| crystal | space group | case | theory | remark | maximum zone-center phonon frequency (no LO-TO splitting) [cm-1] |
|---|---|---|---|---|---|
| Ru1 Si2 | Fm-3m | cell parameters taken from CoSi2 | PBEsol | without LO-TO splitting | 396 |
| Ga2 In2 Se1 Te3 | Fmm2 | +2.4% biaxial strain parallel to (001) | PET-OMAD-S (machine-learned potential) | without LO-TO splitting | 230 |